Ba1 Mo1 O3 [R-3m], neutral Mo vacancy (site 1 of 2), 30 atoms/cell | HSE06 (remark: doubtful) | net spin magnetization integrated over the cell: 4 μB
h-WO3 [P63/mcm], neutral O vacancy (next to 1 W), 24 atoms/cell | PBEsol (remark: doubtful) | net spin magnetization integrated over the cell: 0.301 μB | maximum local spin moment: 0.040 μB
Al4 As1 P3 [Amm2], neutral P vacancy (site 1 of 4), 32 atoms/cell | r2SCAN+D4 (remark: doubtful) | net spin magnetization integrated over the cell: 1 μB
Mn3 Pt1 [Pm-3m], Li substituting for Mn, substituted fraction x = 1/24 | PBEsol (remark: doubtful: the cells may be in different spin or electronic states, so their differences needn't come from the stated change) | net spin magnetization integrated over the cell: 14.03 μB
In2 S1 Te2 [Cm], neutral In vacancy, 35 atoms/cell | PBEsol (remark: doubtful: the moment doesn't fit the electron count, so bands are partly filled on this k-mesh) | net spin magnetization integrated over the cell: 0.541 μB | maximum local spin moment: 0.120 μB
Hf1 O4 Zn2 [C2/m], N substituting for O (3-fold site), substituted fraction x = 1/20 | r²SCAN | net spin magnetization integrated over the cell: 1 μB | maximum local spin moment: 0.633 μB
Ba1 O3 Ti1 [C2221], Sc substituting for Ti (site 2 of 2), substituted fraction x = 1/6 | PBEsol | net spin magnetization integrated over the cell: 0.933 μB | maximum local spin moment: 0.159 μB
β-B3Si, Mn substituting for Si (site 1 of 2), substituted fraction x = 1/16 | r2SCAN+rVV10 | net spin magnetization integrated over the cell: 3 μB | maximum local spin moment: 3.243 μB
Ta2Mo2Se5Te3 [P3m1], neutral Ta-on-Mo antisite (next to 6 Se), 36-atom cell | HSE06 (remark: doubtful) | net spin magnetization integrated over the cell: 5.996 μB
Sr4BiTe2Br [I4/mmm], Se substituting for Br, 1 in 4 | N12 (remark: doubtful) | net spin magnetization integrated over the cell: 0.163 μB | maximum local spin moment: 0.034 μB
4H-SnS2, Ag substituting for Sn, substituted fraction x = 1/8 | rVV10 (remark: doubtful: the moment doesn't fit the electron count, so bands are partly filled on this k-mesh) | net spin magnetization integrated over the cell: 0.802 μB | maximum local spin moment: 0.122 μB
As1 Ga3 N1 P1 [P3m1], neutral Ga vacancy (site 4 of 6), 36 atoms/cell | HISS (remark: doubtful) | net spin magnetization integrated over the cell: 1 μB
Al2 As1 P1 [P3m1], neutral P vacancy (site 2 of 4), 64 atoms/cell | r²SCAN (remark: doubtful: the moment doesn't fit the electron count, so bands are partly filled on this k-mesh) | net spin magnetization integrated over the cell: 0.778 μB | maximum local spin moment: 0.079 μB
zinc-blende BeSe, I substituting for Se, doped with 6.25% iodine | mBJ (remark: doubtful) | net spin magnetization integrated over the cell: 0.085 μB | maximum local spin moment: 0.002 μB
Al2 Se3 [I41md], neutral Al vacancy, 30 atoms/cell | PBEsol (remark: doubtful) | net spin magnetization integrated over the cell: 0.325 μB | maximum local spin moment: 0.053 μB
Mg2MnI6, neutral I vacancy in a sheet, 36-atom cell | vdW-DF-C09 | net spin magnetization integrated over the cell: 19 μB | maximum local spin moment: 4.324 μB
Ba1 Sr1 Te2 [R3m], neutral Te vacancy (site 2 of 2), 28 atoms/cell | SOGGA (remark: doubtful: the moment doesn't fit the electron count, so bands are partly filled on this k-mesh) | net spin magnetization integrated over the cell: 0.750 μB | maximum local spin moment: 0.011 μB
Al2 Ga2 N1 P3 [R3m], neutral P vacancy (next to 1 Al and 3 Ga), 32 atoms/cell | HSE06 (remark: doubtful) | net spin magnetization integrated over the cell: 0.500 μB | maximum local spin moment: 0.067 μB
Cl4 Cs2 O2 U1 [C2/m], neutral Cl vacancy, 36 atoms/cell | EV93 | net spin magnetization integrated over the cell: 1.001 μB | maximum local spin moment: 0.567 μB
GeCu2O4 [C2/c], Pb substituting for Ge, 1 in 4 | PBEsol (remark: doubtful: it relaxed to a cell whose proportions differ from the given one's by over 8%) | net spin magnetization integrated over the cell: 0.002 μB | maximum local spin moment: 0.483 μB
Al6C3N2 [R-3m], Fe substituting for Al (next to 3 C), 1 in 24 | PBEsol (remark: doubtful: the moment doesn't fit the electron count, so bands are partly filled on this k-mesh) | net spin magnetization integrated over the cell: 3.889 μB | maximum local spin moment: 2.603 μB
chalcopyrite ZnSiAs2, vanadium substituting for Si, substituted fraction x = 1/8 | r2SCAN+rVV10 | net spin magnetization integrated over the cell: 1 μB | maximum local spin moment: 1.199 μB
As3 In5 S3 [Pm], neutral In vacancy (next to 3 As and 1 S), 33 atoms/cell | optB88-vdW (remark: doubtful: the moment doesn't fit the electron count, so bands are partly filled on this k-mesh) | net spin magnetization integrated over the cell: 0.670 μB | maximum local spin moment: 0.083 μB
Al2 As6 In5 P1 [Imm2], neutral As interstitial, 28 atoms/cell | HSE12 (remark: doubtful) | net spin magnetization integrated over the cell: 1 μB
wurtzite-stannite Cu2ZnGeS4 [Pmn21], Bi substituting for S (site 1 of 3), 1 in 16 | r²SCAN | net spin magnetization integrated over the cell: 1 μB | maximum local spin moment: 0.208 μB
Ba2 La1 O6 Ru1 [R-3], W substituting for Ba, substituted fraction x = 1/8 | PBEsol (remark: not the ground state) | net spin magnetization integrated over the cell: 8 μB | maximum local spin moment: 1.200 μB
As1 Ba2 O6 Sc1 [Fm-3m], Sn substituting for As, substituted fraction x = 1/4 | DD-r2SCANH (remark: doubtful) | net spin magnetization integrated over the cell: 1 μB
Al3 As4 Ga4 P3 [Cm], neutral H at an interstitial site, 28 atoms/cell | r²SCAN | net spin magnetization integrated over the cell: 1 μB | maximum local spin moment: 0.082 μB
Ga3 In1 N4 [Pmm2], C substituting for N (next to 2 Ga and 2 In), substituted fraction x = 1/16 | PBEsol | net spin magnetization integrated over the cell: 0.960 μB | maximum local spin moment: 0.317 μB
Al1 Ga3 In4 P8 [Cm], neutral P vacancy (next to 1 Al and 3 In), 32 atoms/cell | PBEsol (remark: doubtful: the moment doesn't fit the electron count, so bands are partly filled on this k-mesh) | net spin magnetization integrated over the cell: 0.556 μB | maximum local spin moment: 0.045 μB
Br13 Cs6 Li9 S2 [P1], distant dopant pair | PBEsol+SOC | net spin magnetization integrated over the cell: 1.997 μB | maximum local spin moment: 0.426 μB | maximum absolute local orbital moment: 0.013 μB
Rb1 S2 Sb1 [P-1], Pb substituting for Sb (site 2 of 2), doped with 12.5% lead | r²SCAN | net spin magnetization integrated over the cell: 1 μB | maximum local spin moment: 0.213 μB